Calculated properties

Within HSE06 + SOC, negative charge carriers (e⁻) in SrTiGe$_{2}$O$_{7}$ [C2] (remark: The electrons are so heavy that they may hop rather than move in bands, which the calculation assumes) is found to have a Seebeck coefficient at 600 K and a carrier concentration of 1e+18 cm⁻³ of -798 uV/K, a Seebeck coefficient at 600 K and a carrier concentration of 1e+19 cm⁻³ of -599 uV/K, a Seebeck coefficient at 600 K and a carrier concentration of 1e+20 cm⁻³ of -401 uV/K and a Seebeck coefficient at 600 K and a carrier concentration of 1e+21 cm⁻³ of -200 uV/K. Holes in SrWO$_{4}$ (strontium tungsten oxide) [P4/nbm] was studied in r²SCAN + SOC, where its Seebeck coefficient at 600 K and a carrier concentration of 1e+18 cm⁻³ equals 856 uV/K, its Seebeck coefficient at 600 K and a carrier concentration of 1e+19 cm⁻³ equals 658 uV/K, its Seebeck coefficient at 600 K and a carrier concentration of 1e+20 cm⁻³ equals 460 uV/K and its Seebeck coefficient at 600 K and a carrier concentration of 1e+21 cm⁻³ equals 260 uV/K. V4SiTe4S4 [F-43m] was studied in r²SCAN and PBEsol+U (remark: signs depend on the cell's orientation), where its piezoelectric strain tensor component d$_{14}$ equals -0.8 pC/N. Within r2SCAN, CoCN$_{2}$ (cobalt cyanamide) [P6$_{3}$/mmc] is found to have a Co c-axis RMS displacement at 298 K of 0.076 angstrom, a root mean square atomic displacement (Co, ⊥ c, 298 K) of 0.083 angstrom, a C c-axis RMS displacement at 298 K of 0.071 angstrom, a root mean square atomic displacement (C, ⊥ c, 298 K) of 0.085 angstrom, a N c-axis RMS displacement at 298 K of 0.073 angstrom and a root mean square atomic displacement (N, ⊥ c, 298 K) of 0.099 angstrom.